When interstitial H in amorphous In-Sn oxide (In:Sn = 5:1) (charge +1, as a hydroxyl whose O is bonded to In at 2.21 Å, In at 2.24 Å, In at 2.47 Å, with the next O 2.32 Å from H) is calculated with DFT-r2SCAN (remark: a learned potential made the glass; this method's wavenumbers just missed their lab check), the O-H stretching mode frequency (harmonic) is 3620 cm-1, the interatomic distance of the O–H bond is 0.974 angstrom and the Bader charge on H is 0.58 e. When interstitial hydrogen in amorphous indium silicon zinc oxide (In:Si:Zn = 3:1:2) (charge +1, hydroxyl O bonded to In at 2.07 and 2.10 Å, next O at 1.59 Å from H) is calculated with DFT-r2SCAN (remark: a learned potential made the glass; this method's wavenumbers just missed their lab check), the O-H stretching mode frequency (harmonic) is 2974 cm-1, the interatomic distance of the O–H bond is 1.002 angstrom and the Bader charge on H is 0.64 e. When H interstitial in an amorphous In-Ta mixed oxide (In:Ta = 5:1 by moles of metal) (charge -1, hydroxyl O bonded to In at 2.20, 2.26 and 2.37 Å, next O at 2.04 Å from H) is calculated with DFT-r2SCAN (remark: a learned potential made the glass; this method's wavenumbers just missed their lab check), the O-H stretching mode frequency (harmonic) is 3527 cm-1, the interatomic distance of the O–H bond is 0.977 angstrom and the Bader charge on H is 0.57 e. We ran DFT-r2SCAN on interstitial H in amorphous Sn-Zn oxide (Sn:Zn = 1:1) (charge -1, as a hydroxyl whose O is bonded to Zn at 2.04 Å, Zn at 2.05 Å, Sn at 2.25 Å, with the next O 1.52 Å from H) (remark: a learned potential made the glass; this method's wavenumbers just missed their lab check) and found that its O-H stretching mode frequency (harmonic) is 2638 cm-1, its interatomic distance of the O–H bond is 1.018 angstrom and its Bader charge on H is 0.62 e. We ran DFT-r2SCAN on H interstitial in an amorphous In-Hf mixed oxide (In:Hf = 5:1 by moles of metal) (charge: -1, geometry: hydroxyl, O–Hf: 2.25 Å, O–In: 2.40 Å, H to next O: 2.03 Å) (remark: a learned potential made the glass; this method's wavenumbers just missed their lab check) and found that its O-H stretching mode frequency (harmonic) is 3527 cm-1, its interatomic distance of the O–H bond is 0.977 angstrom and its Bader charge on H is 0.58 e. We ran DFT-r2SCAN on interstitial H in amorphous SnO2 (charge -1, as a hydroxyl whose O is bonded to Sn at 2.04 Å, Sn at 2.09 Å, with the next O 2.3 Å from H) (remark: a learned potential made the glass; this method's wavenumbers just missed their lab check) and found that its O-H stretching mode frequency (harmonic) is 3592 cm-1, its interatomic distance of the O–H bond is 0.975 angstrom and its Bader charge on H is 0.63 e. When interstitial hydrogen in amorphous indium tungsten zinc oxide (In:W:Zn = 3:1:2) (hydrogen forming a hydroxyl on oxygen bound to In, Zn and In at 2.13, 2.14 and 2.24 Å, closest other O 1.54 Å from H, charge state -1) is calculated with DFT-r2SCAN (remark: a learned potential made the glass; this method's wavenumbers just missed their lab check), the O-H stretching mode frequency (harmonic) is 2727 cm-1, the interatomic distance of the O–H bond is 1.014 angstrom and the Bader charge on H is 0.62 e. When interstitial hydrogen in amorphous indium tin zinc oxide (In:Sn:Zn = 4:1:1) (q = -1, O–H group with O–Zn = 1.98 Å, O–In = 2.15, 2.28 Å, H···O = 1.62 Å to the next O) is calculated with DFT-r2SCAN (remark: a learned potential made the glass; this method's wavenumbers just missed their lab check), the O-H stretching mode frequency (harmonic) is 3332 cm-1, the interatomic distance of the O–H bond is 0.984 angstrom and the Bader charge on H is 0.60 e. When interstitial H in amorphous In-Y oxide (In:Y = 5:1) (charge -1, as a hydroxyl whose O is bonded to In at 2.20 Å, In at 2.23 Å, In at 2.40 Å, with the next O 1.98 Å from H) is calculated with DFT-r2SCAN (remark: a learned potential made the glass; this method's wavenumbers just missed their lab check), the O-H stretching mode frequency (harmonic) is 3410 cm-1, the interatomic distance of the O–H bond is 0.981 angstrom and the Bader charge on H is 0.61 e. When interstitial H in amorphous InGaZnO4 (cooled at 3 K/ps) (charge +1, as a hydroxyl whose O is bonded to Zn at 1.90 Å, Zn at 1.95 Å, Zn at 2.03 Å, with the next O 1.5 Å from H) is calculated with DFT-r2SCAN (remark: a learned potential made the glass; this method's wavenumbers just missed their lab check), the O-H stretching mode frequency (harmonic) is 2428 cm-1, the interatomic distance of the O–H bond is 1.032 angstrom and the Bader charge on H is 0.63 e. We ran DFT-r2SCAN on interstitial hydrogen in amorphous indium gallium tin oxide (In:Ga:Sn = 4:1:1) (q = -1, O–H group with O–Sn = 2.18 Å, O–In = 2.28, 2.58 Å, H···O = 2.12 Å to the next O) (remark: a learned potential made the glass; this method's wavenumbers just missed their lab check) and found that its O-H stretching mode frequency (harmonic) is 3647 cm-1, its interatomic distance of the O–H bond is 0.971 angstrom and its Bader charge on H is 0.59 e.